TPSS predicts that a neutral platinum-site vacancy (site 3 of 3) in Pd1 Pt3 Si2 in C222, #21 (supercell of 24 atoms) has an electronic density of states near the Fermi level (within about 0.4 eV) of 0.343 states/eV per atom. vdW-DF-cx gives CrSiTe3 (chromium silicon telluride) in R-3, #148 (remark: doubtful: the result may have an error that comes from the set-up or the analysis) an electron effective mass m* of 0.36 m_e. r2SCAN predicts that Hf3Zr2TiN6 in C2/m has an electronic density of states near the Fermi level (within about 0.4 eV) of 0.328 states/eV per atom. LDA gives Fe1 Ni1 P4(110) surface in P2/m, #10 (7.5 Å thin film) (remark: doubtful) a workfunction of 5.4 eV. PBE gives orthorhombic lanthanum tantalate a theoretical energy band gap of 3.4 eV. r2SCAN gives Au3 Co1 Cu2 In6 in P2/m, #10 an electronic density of states near the Fermi level (within about 0.4 eV) of 0.399 states/eV per atom. MEAM (force field) gives Co1 Cu1 in P63/mmc, #194 a stiffness matrix element C44 of 57.58 GPa. PBE predicts that Ba1 Cd2 P2(10-11) surface in P-3m1, #164 (3.4 Å thin film) has an ionization potential (IP) of 3.9 eV. r²SCAN+D4 predicts that In3 N1 P2(11-20) surface in P3m1, #156 (7.9 Å thin film) has a theoretical energy band gap of 1.0 eV. PBE+D3(BJ) gives a neutral sulfur-site vacancy in Pt2 S1 Se3 in P3m1, #156 (relative to the pure elements, supercell of 24 atoms) a defect formation enthalpy ΔHf of 2.0 eV. PBE gives Ir1 Mn1 Si1(010) surface in Pnma, #62 (7.7 Å thin film) a net magnetic moment μ of 1.2 Bohr magnetons per atom. SevenNet-0 (machine-learned potential) gives a neutral Li interstitial in ZnSb2O4 in P42/mbc (28-atom cell, from the pure elements) a defect formation enthalpy ΔHf of -0.9 eV. r2SCAN predicts that Sc2InGaO6 in R3 has a density of 5.380 g/cc, a nearest-neighbor distance averaged over all atoms of 2.021 angstrom, a cell parameter a of 5.287 angstrom, a c of 14.17 angstrom, an avg. distance from In to its 6 NNs of 2.193 angstrom and an avg. distance from Ga to its 6 NNs of 2.024 angstrom. PBEsol gives Co6 Ir1 Pd3 in Pm, #6 a density of 11.70 g/cc, a nearest-neighbor distance averaged over all atoms of 2.503 angstrom, a cell parameter a of 4.538 angstrom, a cell length b of 2.604 angstrom, a c of 10.51 angstrom and a lattice parameter β (conventional cell) of 98.40 degrees. PBE predicts that the (11-20) surface of AlInO3 in R3c (5.2 Å film) has a CBM depth below vacuum of 4.9 eV. PBEsol predicts that Cd1 Nb3 in Pm-3n, #223 has a bulk modulus of 168 GPa. PBE predicts that the (010) surface of Nb2AsP in Imm2 (8.6 Å film) has a nearest-neighbor distance averaged over all atoms of 2.527 angstrom, a slab thickness d between the centres of the outermost atoms of 7.083 angstrom and a minimum atomic pair distance r_min of 2.467 angstrom. PBE0@PBE predicts that 2H-silicon(11-20) surface (H-capped slab of thickness 11.5 Å) has a theoretical direct band gap of 2.660 eV. Experiment gives bulk Si (Fd-3m) a smallest direct gap of 3.37 eV (0 K, at Gamma point). PBEsol gives Li2NbBiO6 in R-3 a volume per atom of 11 A^3/atom. PBE gives rock salt titanium carbide in Fm-3m, #225 an electronic density of states near the Fermi level (within about 0.2 eV) of 0.147 states/eV per atom. r2SCAN gives Mg1 O2 Zn1 in P3m1, #156 a cell parameter a of 3.261 angstrom, a c of 5.128 angstrom, a density of 4.278 g/cc, a nearest-neighbor distance averaged over all atoms of 1.971 angstrom and a minimum atomic pair distance r_min of 1.962 angstrom. HSEsol predicts that a neutral bismuth-site vacancy (site 6 of 6) in Bi6 Se1 Te5 in P3m1, #156 (supercell of 36 atoms) (remark: doubtful: the moment doesn't fit the electron count, so bands are partly filled on this k-mesh) has a theoretical energy gap between occupied and unoccupied states of 0.000 eV, a total magnetic moment per cell of 0.502 μB and a maximum site-projected spin moment of 0.091 μB. PBEsol gives C1 N1 Ti4 in I-4m2, #119 a cell parameter a of 4.159 angstrom, a c of 8.802 angstrom, a density of 4.744 g/cc, a nearest-neighbor distance averaged over all atoms of 2.057 angstrom and a minimum atomic pair distance r_min of 2.046 angstrom. PBEsol gives Fe3 Ni2(100) surface in C2/m, #12 (17.0 Å thin film) a workfunction of 4.7 eV.